DFT results

## As2OSe2 in C2/m
r2SCAN+D3(BJ) results
average bond length from O to its 3 closest atoms: 2.088 angstrom

## CaHgO2 in P63/mmc
DFT (PBEsol) results
ΔE<sub>f</sub>: -1.81 eV per atom

## ordered Ge<sub>0.5</sub>Sn<sub>0.5</sub>S<sub>0.5</sub>Se<sub>0.5</sub> in #166
PET-MAD-S 1.6 (machine-learned potential) results
lowest zone-center optical phonon frequency (negative if imaginary): -92.20 1/cm

## ScInAl2N4 in P-4m2, +1.2% biaxial strain in the (100) plane
hybrid DFT (HSE06) results
calculated energy band gap: 2.90 eV

## ordered MgS<sub>0.4</sub>Se<sub>0.2</sub>Te<sub>0.4</sub> in #160
DFT (r2SCAN) results
remark: without LO-TO splitting
highest Γ-point phonon frequency: 376 1/cm

## ordered KLaS<sub>0.5</sub>Se<sub>1.5</sub> in #156
evGW0@r2SCAN results
calculated E<sub>g</sub>^dir: 4.148 eV

## BaSrHfNbO<sub>6</sub> in #216
SCAN results
electronic DOS in a window of about ±0.2 eV centered on the Fermi energy: 0.238 states/eV per atom

## Cd<sub>3</sub>Zn<sub>4</sub>Se<sub>7</sub> in #146
hybrid DFT (HSE06) results
remark: without LO-TO splitting
highest Γ-point phonon frequency: 210 1/cm

## Rb<sub>2</sub>Te<sub>5</sub> in #12
hybrid DFT (HSE06) results
calculated energy band gap: 0.90 eV

## MnGa<sub>2</sub>Al<sub>6</sub> in #189
r2SCAN-L results
average volume per atom: 15.4 Å^3/atom

## ordered In<sub>0.25</sub>Al<sub>0.75</sub>N in #156, +0.8% (0001) biaxial strain
DFT (LDA) results
average volume per atom: 11.5 Å^3/atom

## Na<sub>3</sub>Ag<sub>3</sub>Sb<sub>2</sub> in #166
hybrid DFT (HSE06) results
calculated energy band gap: 0.77 eV

## Na<sub>2</sub>HfCl<sub>4</sub>Br<sub>2</sub> in #87
r2SCAN+D3(BJ)-ATM results
ΔE<sub>f</sub>: -2.04 eV per atom

## MgIn2ZrN4 in I-42m
hybrid DFT (HSE06) results
calculated energy band gap: 2.43 eV

## ScAl<sub>5</sub>N<sub>6</sub> in #157, keeping the GaAl<sub>5</sub>N<sub>6</sub> lattice
HSE06+BSE results
electron–hole binding energy of the lowest direct excitonic state: 0.479 eV
lowest bright exciton energy: 5.086 eV
RI at 589 nm (incl. excitons): 2.256

## V<sub>2</sub>CuGa in #123
DFT (PBEsol) results
bulk modulus B: 180 GPa

## In<sub>3</sub>ScAl<sub>2</sub>Sb<sub>6</sub> in #25
N12 results
ΔE<sub>f</sub>: -0.05 eV per atom

## InAl<sub>5</sub>PAs<sub>5</sub> in #25, at 4 gigapascals
DFT (PBEsol) results
lowest zone-center optical phonon frequency (negative if imaginary): 47.99 1/cm
κ<sub>l</sub>,avg (300 K): 20.87 W/m-K
orientation-averaged phonon thermal conductivity at 300 K for isotopically pure material: 20.89 W/m-K

## MgRh<sub>5</sub> in #189, +2% (0001) biaxial strain
DFT (r2SCAN) results
average volume per atom: 14.4 Å^3/atom

## SrGeNb2O8 in C2/m
DFT (PBEsol) results
average volume per atom: 15.0 Å^3/atom

## LiTaOsPb in F-43m
DFT (r2SCAN) results
D<sub>calc</sub>: 14.77 g cm⁻³
⟨d<sub>NN</sub>⟩: 2.775 angstrom
a-axis lattice constant: 6.408 angstrom
average Pb-site bond length (8 nearest neighbors): 2.775 angstrom

## BaPdGe<sub>3</sub> in #107
DFT (r2SCAN) results
room-temperature resistivity: 21.8 μΩ-cm

## NaIrF<sub>6</sub> in #148
DFT (r2SCAN) results
remark: doubtful: the run may have ended in a false, metastable or unconverged electronic or spin state
ΔE<sub>f</sub>: -2.07 eV per atom

## ordered ZrS<sub>0.5</sub>Se<sub>0.5</sub>Te in #156, at 1.5 gigapascals
SOGGA11 results
electronic DOS in a window of about ±0.2 eV centered on the Fermi energy: 0.203 states/eV per atom